r2SCAN+rVV10 with HSE06 band edges predicts that H<sub>i</sub> in BiSiTe<sub>3</sub> (P-31m, trigonal) has a (+/-) CTL above the VBM of 0.38 eV and a (+/-) CTL below the CBM of 0.80 eV.